Computed values

Task: estimate the r2SCAN+D3(BJ)-ATM+SOC result for Pt2Cu3Ag3 (Fmmm, No. 69) (remark: doubtful: the cell and its end members may not have kept one structure).
Answer: energy relative to the composition-weighted average of PtCu3 and PtAg3 in their Pm-3m forms 89.92 meV/atom